| Formula | Symmetry | Theory | Atomic volume [Å³/atom] |
|---|---|---|---|
| BaSr3Ca4Bi4S2 | Amm2 | SevenNet-l3i5 (machine-learned potential) | 34.4 |
| Pd2S3 | R-3m | DFT (LDA) | 15.6 |